Simulation summary

With HSE06, we obtain for Pd4AuIn (space group C2/m) (at 6 GPa) a mean atomic volume of 16 A^3/atom.